Relaxed structures from a DFT study of an O vacancy near the interface of amorphous Al2O3 on ZnO(11-20)

They can include metastable forms and reference structures, such as a clean host or a free molecule. Learned potentials proposed many of the starting structures, and made any amorphous part.

A periodic cell (Al50O138Zn64, charge +1, net moment 1 μB), relaxed in r2SCAN:
252
Lattice="11.2082 0 0 0 10.4233 0 0 0 24.4161" pbc="T T T"
Zn 7.553 2.674 0.247
O 9.593 1.742 0.545
O 3.909 7.167 0.508
O 7.541 4.602 0.613
Zn 3.796 5.16 0.61
O 7.517 10.069 0.628
Zn 1.807 2.604 0.737
O 1.811 4.621 0.707
Zn 9.487 10.22 0.722
O 3.747 2.101 0.823
Zn 1.976 7.939 0.784
O 1.962 9.838 0.788
Zn 3.71 0.095 0.944
O 9.403 7.269 0.932
Zn 7.578 7.972 0.878
Zn 9.269 5.237 1.008
O 6.699 2.103 2.185
Zn 10.315 2.511 2.244
Zn 6.623 5.183 2.204
Zn 6.679 0.153 2.343
O 4.707 4.654 2.263
Zn 4.792 7.806 2.272
O 4.841 9.796 2.333
O 1.008 1.976 2.358
Zn 4.85 2.687 2.388
O 10.39 4.506 2.389
O 1.106 7.171 2.409
O 6.64 7.18 2.37
O 10.373 9.776 2.404
Zn 1.021 10.41 2.362
Zn 1.017 5.213 2.468
Zn 10.466 7.822 2.496
O 3.883 1.962 3.931
O 9.453 1.961 3.92
Zn 7.592 2.626 3.859
O 7.563 4.599 3.88
O 3.884 7.2 3.908
O 7.588 9.78 3.898
Zn 2.004 2.566 3.966
O 2.011 4.547 3.989
Zn 3.863 5.224 3.951
Zn 9.438 5.161 4.024
O 9.464 7.141 4.029
Zn 2.023 7.827 4.027
Zn 7.596 7.793 3.979
O 2.007 9.797 3.976
Zn 3.88 10.401 3.97
Zn 9.447 10.411 4.018
O 6.699 1.949 5.502
Zn 10.418 2.554 5.545
O 4.808 4.556 5.539
Zn 6.678 5.182 5.534
O 1.083 1.941 5.585
Zn 4.83 2.577 5.555
O 10.423 4.53 5.592
Zn 1.078 5.165 5.623
O 1.088 7.146 5.617
O 6.684 7.158 5.598
Zn 4.822 7.786 5.556
Zn 10.424 7.773 5.628
O 4.828 9.761 5.555
O 10.417 9.751 5.596
Zn 1.073 10.387 5.604
Zn 6.694 10.391 5.556
Zn 7.649 2.54 7.128
O 7.635 4.519 7.123
O 7.642 9.732 7.146
O 3.908 1.928 7.162
O 9.517 1.909 7.179
Zn 2.037 2.55 7.204
O 2.031 4.527 7.216
Zn 9.505 5.133 7.237
Zn 3.895 5.159 7.182
O 3.904 7.137 7.175
O 9.501 7.112 7.228
Zn 2.035 7.761 7.238
Zn 7.638 7.757 7.213
O 2.03 9.738 7.193
Zn 3.895 10.372 7.177
Zn 9.505 10.354 7.246
Zn 6.715 5.136 8.745
O 1.144 1.916 8.846
O 6.747 1.892 8.763
Zn 4.886 2.541 8.759
Zn 10.47 2.501 8.796
O 4.844 4.521 8.789
O 10.459 4.479 8.83
Zn 10.469 7.73 8.82
Zn 4.857 7.752 8.787
O 4.857 9.726 8.761
O 10.456 9.706 8.846
Zn 6.73 10.334 8.79
Zn 1.105 10.359 8.82
Zn 1.114 5.115 8.861
O 1.128 7.1 8.865
O 6.723 7.112 8.85
Zn 7.727 2.491 10.348
O 7.678 4.469 10.305
O 7.7 9.661 10.35
O 9.583 1.81 10.425
O 3.987 1.919 10.379
Zn 3.922 5.125 10.414
O 9.56 7.048 10.42
O 3.958 7.105 10.416
O 2.05 9.698 10.392
Zn 3.904 10.358 10.362
Zn 2.119 2.532 10.453
O 2.05 4.521 10.482
Zn 9.553 5.056 10.489
Zn 2.089 7.732 10.452
Zn 7.696 7.694 10.453
Zn 9.574 10.238 10.544
O 4.936 9.73 11.921
O 6.805 1.822 12.024
Zn 10.63 2.358 11.985
Zn 4.903 2.482 12.037
Zn 6.826 5.076 11.98
Zn 4.89 7.74 12.037
Zn 6.825 10.215 12.048
O 1.308 1.789 12.119
O 10.54 4.335 12.077
O 4.924 4.502 12.056
Zn 10.475 7.598 12.068
Zn 1.203 10.233 12.125
Zn 1.171 5.085 12.215
O 1.231 7.144 12.227
O 6.739 7.058 12.225
O 10.531 9.586 12.193
O 8.024 4.126 13.124
O 9.232 6.503 13.198
O 8.078 9.261 13.181
O 2.671 9.416 13.2
O 9.319 1.535 13.413
O 3.745 1.615 13.358
Al 7.768 2.442 13.408
O 2.497 4.176 13.381
O 3.781 6.777 13.39
Al 4.162 10.327 13.505
Al 9.673 4.819 13.641
Al 4.045 5.02 13.561
Al 7.86 7.556 13.568
Al 2.316 7.753 13.558
Al 2.185 2.405 13.692
Al 9.609 9.945 13.881
O 0.608 2.871 14.377
O 0.226 5.535 14.355
O 5.537 9.996 14.476
O 11.121 0.276 14.581
O 6.821 2.013 14.826
Al 10.413 1.958 14.842
O 9.961 8.343 14.81
O 4.948 4.252 14.854
O 9.538 3.709 15.084
Al 11.167 7.074 15.132
O 1.392 8.117 15.072
Al 1.303 4.345 15.316
O 7.528 7.34 15.33
Al 6.81 0.278 15.376
O 8.574 10.382 15.517
Al 1.038 9.866 15.647
O 2.471 0.382 15.704
O 2.742 5.573 15.725
O 2.539 3.019 15.823
Al 6.195 3.241 15.951
Al 8.992 7.83 16.246
Al 3.812 4.187 16.259
O 6.892 4.876 16.274
O 4.987 7.742 16.334
Al 6.311 6.546 16.431
O 10.143 1.829 16.622
O 10.321 6.684 16.634
Al 3.186 1.546 16.838
Al 9.967 3.591 16.79
O 4.699 2.718 16.935
O 0.369 4.37 16.901
Al 3.439 6.782 16.969
O 6.375 0.099 17.074
Al 9.477 0.193 17.077
O 11.122 9.733 17.132
O 7.334 2.77 17.379
O 4.562 5.422 17.475
Al 5.037 9.165 17.605
O 1.716 6.865 17.735
O 8.749 8.814 17.681
O 3.963 0.118 17.851
Al 7.444 4.612 17.936
Al 0.186 5.926 17.969
O 7.209 6.612 18.015
Al 7.038 1.284 18.238
O 9.223 4.493 18.163
O 2.147 1.631 18.419
O 3.859 7.96 18.398
O 8.71 0.715 18.678
Al 11.104 9.017 18.751
O 2.784 4.197 18.866
Al 7.595 8.122 18.862
Al 4.506 4.545 19.04
Al 1.344 3.085 19.084
O 10.673 7.327 19.139
Al 2.352 7.709 19.145
O 6.15 9.133 19.138
Al 2.835 0.175 19.172
O 6.261 4.213 19.244
O 1.591 9.301 19.31
O 10.872 2.447 19.398
O 0.427 4.802 19.43
Al 9.997 4.048 19.762
O 6.314 1.504 19.934
Al 9.625 1.406 20.065
O 8.638 2.884 20.29
Al 5.727 10.281 20.442
Al 6.954 3.183 20.532
O 2.178 6.702 20.49
O 8.165 7.814 20.502
Al 2.29 4.852 20.649
O 3.917 10.316 20.642
Al 9.793 7.048 20.675
O 4.173 4.787 20.788
O 1.785 3.062 20.866
O 9.524 5.312 20.952
O 11.058 7.917 21.705
O 10.053 0.931 21.82
O 6.883 4.425 21.828
O 6.629 9.678 21.847
O 1.388 0.143 22.027
Al 5.276 5.114 22.108
O 5.463 6.873 22.145
Al 1.607 7.16 22.126
Al 7.099 7.828 22.122
Al 10.964 9.787 22.137
Al 1.689 1.958 22.17
O 1.735 5.324 22.337
Al 3.168 10.12 22.332
Al 8.667 4.952 22.538
O 2.941 8.293 22.542
O 3.329 1.574 22.692
O 8.522 6.864 22.775
O 8.845 3.257 22.986
Al 10.089 2.14 23.294
O 0.627 2.577 23.448
Al 4.581 7.934 23.422
O 4.601 4.189 23.489
O 6.129 1.593 23.626
O 10.175 9.226 23.613
O 4.514 9.821 23.59
Al 6.347 10.182 23.62
Al 4.555 2.412 23.668
O 10.257 5.353 23.651
Al 10.141 7.382 23.685
Al 0.805 5.201 23.784
O 6.393 8.261 23.817
O 0.816 7.063 23.88

A periodic cell (Al50O138Zn64, charge +2), relaxed in r2SCAN:
252
Lattice="11.2082 0 0 0 10.4233 0 0 0 24.4161" pbc="T T T"
O 7.767 4.654 0.122
Zn 7.66 2.429 0.31
O 7.675 10.167 0.538
O 3.958 7.182 0.568
Zn 9.675 0.069 0.65
Zn 3.907 5.192 0.678
O 1.99 4.659 0.83
O 9.543 7.347 0.845
Zn 2.019 7.955 0.776
Zn 7.736 8.102 0.836
O 2.046 9.843 0.837
O 9.67 2.028 0.906
O 3.861 2.065 0.888
Zn 1.976 2.621 0.879
Zn 3.8 0.061 0.956
Zn 9.404 5.367 0.966
Zn 6.803 5.202 2.018
O 6.821 2.145 2.162
Zn 6.799 0.172 2.284
O 4.925 4.667 2.255
O 6.794 7.175 2.26
Zn 4.927 7.816 2.261
O 4.981 9.806 2.331
Zn 1.099 0.038 2.381
Zn 4.961 2.698 2.411
O 1.175 7.229 2.427
O 10.438 9.857 2.359
O 1.119 2.027 2.484
O 10.444 4.664 2.462
Zn 1.101 5.282 2.531
Zn 10.55 7.907 2.469
Zn 10.485 2.684 2.551
O 7.655 4.642 3.753
O 3.999 1.981 3.945
Zn 7.683 2.667 3.863
Zn 3.997 5.251 3.919
O 3.99 7.221 3.88
Zn 7.666 7.829 3.92
O 7.67 9.813 3.853
Zn 3.979 10.419 3.945
Zn 9.531 0.024 3.992
O 2.139 4.592 4.014
O 9.539 7.23 4.001
Zn 2.129 7.866 4.02
O 2.107 9.833 3.983
O 9.51 1.994 4.065
Zn 2.142 2.613 4.051
Zn 9.5 5.265 4.08
Zn 6.762 5.203 5.446
O 6.768 1.979 5.478
O 4.899 4.58 5.53
O 6.756 7.173 5.526
Zn 4.896 7.807 5.545
O 4.907 9.779 5.54
Zn 6.763 10.422 5.501
Zn 1.148 0 5.589
O 1.155 1.976 5.619
Zn 4.91 2.605 5.575
Zn 10.505 2.606 5.639
O 10.503 4.582 5.612
Zn 1.164 5.21 5.625
O 1.165 7.183 5.598
Zn 10.507 7.819 5.61
O 10.496 9.79 5.572
Zn 7.697 2.571 7.111
O 7.691 4.549 7.065
O 7.694 9.753 7.095
Zn 3.95 10.391 7.138
O 3.96 1.947 7.157
O 9.551 1.934 7.211
Zn 2.101 2.582 7.226
O 2.098 4.555 7.222
Zn 3.961 5.185 7.157
Zn 9.555 5.172 7.241
O 9.551 7.144 7.189
O 3.959 7.158 7.151
Zn 2.095 7.788 7.226
Zn 7.688 7.778 7.152
O 2.091 9.761 7.18
Zn 9.552 10.383 7.195
O 6.77 1.917 8.732
Zn 6.758 5.151 8.689
O 4.894 9.737 8.731
Zn 6.756 10.36 8.711
O 1.161 1.931 8.832
Zn 10.498 2.537 8.807
Zn 4.918 2.568 8.752
O 4.887 4.542 8.779
O 10.495 4.51 8.841
Zn 1.149 5.148 8.84
O 1.165 7.125 8.843
O 6.752 7.123 8.774
Zn 4.888 7.766 8.777
Zn 10.509 7.753 8.784
O 10.497 9.724 8.79
Zn 1.138 10.375 8.782
Zn 7.713 2.52 10.329
O 7.702 4.494 10.275
O 7.701 9.675 10.28
Zn 3.922 10.379 10.298
O 9.559 1.824 10.398
O 3.994 1.94 10.363
Zn 2.136 2.569 10.403
Zn 3.95 5.14 10.391
O 3.973 7.116 10.406
O 9.579 7.079 10.376
Zn 2.107 7.737 10.441
Zn 7.709 7.709 10.368
O 2.082 9.702 10.354
Zn 9.567 10.255 10.434
O 2.073 4.547 10.469
Zn 9.57 5.091 10.489
Zn 10.586 2.377 11.93
Zn 6.855 5.095 11.947
O 4.902 9.751 11.884
Zn 6.794 10.23 11.949
O 1.258 1.811 12.05
O 6.788 1.828 12.006
Zn 4.892 2.489 12.025
O 4.951 4.511 12.048
Zn 10.485 7.59 12.04
Zn 4.863 7.756 12.042
O 10.543 4.332 12.093
O 6.721 7.089 12.13
O 10.565 9.613 12.058
Zn 1.237 10.242 12.054
Zn 1.167 5.092 12.191
O 1.222 7.132 12.229
O 8 4.098 13.116
O 9.178 6.456 13.081
O 8.075 9.323 13.09
O 2.629 9.415 13.206
O 3.684 1.627 13.339
O 2.503 4.189 13.325
O 9.302 1.493 13.412
Al 7.75 2.414 13.403
O 3.761 6.779 13.428
Al 7.872 7.592 13.422
Al 2.119 2.451 13.539
Al 4.042 5.013 13.522
Al 4.12 10.336 13.459
Al 9.643 4.811 13.648
Al 2.277 7.748 13.579
Al 9.684 9.975 13.655
O 0.638 2.888 14.408
O 5.47 9.935 14.43
O 11.103 0.279 14.546
O 0.117 5.522 14.455
O 9.953 8.359 14.528
O 6.812 1.95 14.825
Al 10.431 1.966 14.821
O 4.831 4.239 14.884
O 9.489 3.646 15.071
Al 11.066 7.101 15.144
O 1.333 8.101 15.08
O 7.478 7.427 15.175
Al 6.72 0.208 15.346
Al 1.163 4.342 15.506
O 8.48 10.125 15.618
Al 0.993 9.849 15.653
O 2.394 0.386 15.801
Al 6.125 3.218 15.914
O 2.607 5.605 15.869
Al 8.827 8.275 15.964
O 2.354 3.084 16.14
O 6.872 4.85 16.208
Al 3.724 4.141 16.319
Al 6.435 6.554 16.322
O 5.061 7.682 16.361
O 10.097 1.787 16.581
O 10.032 6.973 16.576
Al 9.739 3.515 16.832
O 4.659 2.641 16.892
Al 3.589 6.729 16.866
O 6.232 0.048 17.021
Al 3.076 1.53 16.967
O 0.092 4.411 16.981
O 10.969 9.59 17.036
Al 9.477 0.207 17.089
O 7.304 2.78 17.335
O 4.479 5.324 17.527
Al 4.898 9.139 17.592
O 8.719 8.707 17.766
O 0.887 7.081 17.933
O 3.876 0.094 17.964
Al 7.321 4.626 17.953
O 7.107 6.507 17.983
Al 10.533 8.095 17.984
Al 6.901 1.259 18.133
O 3.451 7.924 18.13
O 9.126 4.467 18.284
Al 11.008 5.669 18.259
O 8.563 0.707 18.514
O 2.085 1.613 18.561
Al 7.494 7.956 18.89
O 2.628 4.191 18.97
Al 4.371 4.516 19.102
Al 2.008 7.769 19.099
O 6.01 8.976 19.075
O 6.137 4.132 19.244
Al 2.707 0.109 19.289
Al 1.231 2.998 19.265
O 10.051 6.955 19.297
O 10.735 2.389 19.447
O 1.478 9.339 19.538
O 0.261 4.689 19.678
O 6.186 1.388 19.817
Al 9.461 1.279 19.923
Al 9.82 3.925 19.985
O 8.47 2.727 20.311
O 2.118 6.67 20.425
Al 5.659 10.164 20.383
Al 6.774 3 20.459
O 7.827 7.545 20.543
Al 2.214 4.843 20.713
O 3.905 10.243 20.685
O 4.099 4.771 20.838
O 9.909 0.004 20.924
O 1.697 3.052 21.021
Al 9.476 6.893 21.004
O 9.273 5.086 21.311
O 11.096 7.857 21.754
O 6.581 9.648 21.81
O 6.681 4.084 21.88
Al 11.081 9.73 21.921
O 1.442 0.162 22.027
Al 1.608 7.158 22.073
Al 5.194 5.04 22.158
Al 7.093 7.847 22.168
Al 1.751 1.908 22.291
O 5.505 6.771 22.288
O 1.813 5.371 22.415
Al 3.191 10.084 22.352
O 2.941 8.245 22.601
O 3.415 1.546 22.717
Al 8.281 4.367 22.71
O 8.781 7.266 22.73
O 8.917 2.757 22.961
Al 4.606 7.912 23.468
O 4.579 4.16 23.567
Al 10.273 7.774 23.64
O 10.452 9.531 23.596
O 4.544 9.785 23.604
Al 6.383 10.185 23.575
O 6.159 1.567 23.651
O 0.821 2.381 23.688
Al 4.6 2.387 23.708
Al 10.355 2.843 23.915
Al 0.983 5.24 23.92
O 0.737 7.026 23.948
O 6.439 8.292 23.851
O 10.579 4.603 23.991

A periodic cell (Al50O138Zn64, charge +1, net moment 1 μB), relaxed in r2SCAN:
252
Lattice="11.2082 0 0 0 10.4233 0 0 0 24.4161" pbc="T T T"
Zn 7.57 2.652 0.289
O 7.561 4.61 0.504
O 3.935 7.183 0.51
O 9.568 1.786 0.571
Zn 3.812 5.185 0.627
O 7.513 10.107 0.638
O 1.828 4.667 0.712
O 1.966 9.864 0.739
O 3.773 2.114 0.827
Zn 1.847 2.651 0.785
Zn 1.999 7.96 0.795
Zn 9.462 10.263 0.797
Zn 7.564 8.029 0.918
Zn 3.713 0.112 0.975
Zn 9.264 5.22 1.044
O 9.362 7.248 0.982
Zn 6.647 5.177 2.149
O 6.71 2.121 2.168
Zn 10.338 2.521 2.284
O 4.733 4.659 2.258
Zn 4.794 7.806 2.297
O 4.846 9.795 2.338
Zn 1.036 10.41 2.346
Zn 6.666 0.172 2.365
O 1.018 1.975 2.361
Zn 4.859 2.699 2.41
O 10.406 4.509 2.397
O 1.108 7.186 2.391
O 6.635 7.167 2.358
O 10.389 9.78 2.422
Zn 1.027 5.231 2.49
Zn 10.467 7.828 2.522
O 7.569 4.597 3.839
O 9.446 1.948 3.92
O 3.885 1.951 3.925
Zn 7.596 2.626 3.861
O 3.878 7.185 3.909
O 7.592 9.763 3.881
Zn 2.011 2.56 3.974
O 2.025 4.538 3.987
Zn 3.879 5.213 3.954
Zn 9.441 5.156 4.037
O 9.461 7.13 4.034
Zn 2.022 7.818 4.029
Zn 7.594 7.774 3.976
O 2.012 9.786 3.953
Zn 3.88 10.393 3.978
Zn 9.445 10.4 4.035
O 6.691 1.927 5.479
Zn 10.414 2.537 5.542
O 4.813 4.535 5.542
Zn 6.682 5.16 5.51
O 4.833 9.735 5.545
Zn 6.694 10.369 5.54
O 1.073 1.917 5.567
Zn 4.828 2.559 5.554
O 10.427 4.51 5.594
Zn 1.082 5.147 5.622
O 1.083 7.123 5.606
O 6.678 7.132 5.584
Zn 4.819 7.762 5.558
Zn 10.423 7.752 5.635
O 10.421 9.727 5.592
Zn 1.072 10.365 5.584
Zn 7.634 2.518 7.103
O 7.627 4.495 7.113
O 7.64 9.703 7.129
O 3.894 1.904 7.154
O 9.496 1.884 7.161
Zn 2.028 2.53 7.169
O 2.03 4.503 7.22
Zn 3.895 5.135 7.182
Zn 9.498 5.108 7.229
O 3.897 7.109 7.173
O 9.491 7.083 7.226
Zn 2.032 7.735 7.221
Zn 7.631 7.729 7.196
O 2.028 9.71 7.174
Zn 3.889 10.349 7.15
Zn 9.498 10.331 7.225
O 6.718 1.866 8.735
Zn 4.869 2.526 8.735
Zn 6.704 5.112 8.727
O 4.851 9.697 8.736
O 1.114 1.885 8.803
Zn 10.446 2.483 8.76
O 4.832 4.5 8.809
O 10.449 4.456 8.837
Zn 1.103 5.101 8.846
O 6.712 7.083 8.837
Zn 4.849 7.725 8.774
Zn 10.463 7.704 8.802
O 10.451 9.678 8.825
Zn 1.094 10.328 8.784
Zn 6.719 10.308 8.754
O 1.121 7.079 8.857
Zn 2.107 2.543 10.339
Zn 7.681 2.482 10.302
O 7.653 4.457 10.318
O 7.674 9.633 10.329
Zn 3.893 10.355 10.297
O 9.525 1.782 10.38
O 3.967 1.916 10.379
Zn 3.92 5.104 10.431
O 9.555 7.032 10.418
O 3.952 7.078 10.416
Zn 2.091 7.707 10.421
Zn 7.689 7.668 10.418
O 2.052 9.674 10.368
O 2.035 4.518 10.496
Zn 9.532 5.044 10.473
Zn 9.544 10.211 10.484
Zn 10.557 2.336 11.903
O 4.894 9.709 11.868
O 1.233 1.782 11.999
O 6.782 1.796 12.001
Zn 4.888 2.484 12.021
Zn 6.812 5.069 11.986
Zn 4.889 7.712 12.016
Zn 6.794 10.185 12.011
O 10.52 4.293 12.082
O 4.902 4.492 12.123
Zn 10.469 7.584 12.054
O 10.54 9.588 12.133
Zn 1.208 10.201 12.065
Zn 1.137 5.102 12.196
O 1.228 7.145 12.232
O 6.733 7.054 12.225
O 7.989 4.09 13.153
O 9.204 6.457 13.167
O 8.088 9.283 13.153
O 3.67 1.602 13.344
O 2.636 9.441 13.26
O 9.334 1.486 13.417
Al 2.1 2.413 13.442
Al 7.777 2.389 13.358
O 2.461 4.166 13.396
O 3.783 6.778 13.406
Al 4.166 10.321 13.432
Al 7.879 7.569 13.529
Al 9.651 4.788 13.629
Al 4.002 5.015 13.622
Al 2.314 7.75 13.556
Al 9.665 9.946 13.78
O 0.197 5.489 14.349
O 5.563 10 14.374
O 0.694 2.781 14.452
O 11.157 0.263 14.568
O 10.012 8.332 14.64
O 6.861 1.97 14.798
Al 10.432 1.918 14.863
O 4.878 4.145 14.907
O 9.554 3.63 15.055
Al 11.134 7.039 15.108
O 1.397 8.051 15.077
Al 6.835 0.221 15.332
Al 1.292 4.319 15.344
O 7.556 7.438 15.303
Al 1.022 9.784 15.645
O 8.595 10.237 15.563
O 2.77 5.576 15.675
Al 6.244 3.29 15.815
O 2.439 0.243 16.029
Al 9.017 8.11 16.138
O 2.448 3.103 16.16
O 6.874 4.923 16.215
Al 3.791 4.206 16.356
Al 6.396 6.633 16.403
O 4.999 7.736 16.37
O 10.231 6.799 16.608
O 10.047 1.8 16.683
Al 9.918 3.593 16.778
O 0.256 4.451 16.853
Al 3.384 6.825 16.933
O 6.234 0.096 16.976
Al 3.003 1.594 16.968
O 4.677 2.62 17.012
O 11.025 9.574 17.002
Al 9.473 0.158 17.17
O 7.127 2.734 17.358
O 4.475 5.445 17.537
Al 4.984 9.21 17.591
O 1.651 6.84 17.701
O 8.576 8.889 17.672
Al 7.345 4.592 17.912
Al 0.08 5.991 17.938
Al 5.854 1.571 17.95
O 7.145 6.567 18.045
O 4.142 0.358 18.11
O 9.115 4.427 18.143
O 3.637 8.172 18.259
O 2.09 1.649 18.578
Al 10.965 9.126 18.717
Al 7.525 8.093 18.857
O 2.772 4.247 18.988
O 9.845 0.065 19.113
Al 4.472 4.672 19.137
Al 2.185 7.764 19.093
O 6.06 9.075 19.117
Al 1.333 3.167 19.21
O 6.188 4.195 19.243
O 10.595 7.43 19.154
Al 2.797 0.172 19.274
O 1.448 9.378 19.316
O 0.334 4.865 19.37
O 10.899 2.533 19.55
Al 9.935 4.064 19.743
O 6.09 1.53 19.824
Al 9.775 1.411 20.239
O 8.579 2.718 20.19
Al 5.68 10.268 20.399
Al 6.915 3.102 20.473
O 2.163 6.772 20.473
O 8.125 7.844 20.492
Al 2.339 4.929 20.742
Al 9.752 7.088 20.729
O 3.878 10.255 20.696
O 4.185 4.902 20.865
O 9.472 5.321 20.929
O 1.784 3.164 20.98
O 11.084 8.061 21.66
O 6.901 4.364 21.787
O 6.62 9.726 21.811
O 10.14 0.89 21.933
O 1.434 0.174 22.09
Al 1.604 7.239 22.126
Al 7.122 7.871 22.111
Al 1.74 1.996 22.236
Al 5.346 5.119 22.156
O 5.523 6.879 22.169
Al 11.054 9.792 22.343
O 1.749 5.421 22.372
Al 3.199 10.133 22.396
Al 8.682 4.937 22.549
O 2.966 8.307 22.578
O 3.391 1.599 22.688
O 8.598 6.917 22.72
O 8.943 3.244 22.881
Al 10.144 2.16 23.352
Al 4.62 7.948 23.439
O 0.672 2.571 23.517
O 4.639 4.206 23.514
O 6.169 1.619 23.61
O 4.548 9.834 23.622
Al 6.368 10.215 23.608
Al 4.598 2.433 23.687
O 10.262 5.371 23.673
O 10.188 9.216 23.735
Al 0.814 5.271 23.814
Al 10.113 7.381 23.772
O 6.448 8.301 23.794
O 0.786 7.127 23.877
